Computed values

PET-OMat-S (machine-learned potential) run on In2SbBi in I-42d, #122, neutral vacancy on the Bi sublattice (V_Bi), 32-atom cell, from the pure elements finished: formation energy = 1.78 eV
DFT (PBEsol) run on calcium scandium selenide CaSc4Se5 in C2/m, #12, neutral Ca on the Sc site (Ca_Sc) (site 1 of 2), 30-atom cell, from the pure elements finished: formation energy = -0.51 eV
optB86b-vdW run on Ir-Pt-Ni-Al compound IrPt2Ni3Al6 in P4mm, #99, neutral vacancy on the Ni sublattice (V_Ni) (next to 8 Al, 1 Ir and 5 Ni), 48-atom cell, from the pure elements (remark: doubtful: it includes the strain energy of another functional's geometry) finished: formation energy = 1.02 eV
DFT (LDA) run on AgAuS in P21/m, neutral Au vacancy, 36-atom cell, from the pure elements (remark: doubtful: it includes the strain energy of another functional's geometry) finished: formation energy = 0.98 eV
OFR2 run on beryllium copper chloride BeCu2Cl4 in I-42m, #121, neutral vacancy on the Cu sublattice (V_Cu), 35-atom cell, from the pure elements (remark: doubtful: it includes the strain energy of another functional's geometry) finished: formation energy = -0.32 eV
hybrid DFT (HSE06) run on molybdenum phosphide Mo2P3 in P-6m2, #187, neutral vacancy on the Mo sublattice (V_Mo), 35-atom cell, P-rich (remark: doubtful: it includes the strain energy of another functional's geometry) finished: formation energy = 2.83 eV
PET-OMat-S (machine-learned potential) run on hafnium niobium carbide Hf4NbC5 in C2/m, #12, neutral vacancy on the Hf sublattice (V_Hf) (site 1 of 2), 30-atom cell, from the pure elements finished: formation energy = 8.79 eV
revTPSS run on CsCaN3O6 in R3, #146, neutral Xe in an interstitial position (Xe_i), 44-atom cell, from the pure elements (remark: doubtful: it includes the strain energy of another functional's geometry) finished: formation energy = 2.91 eV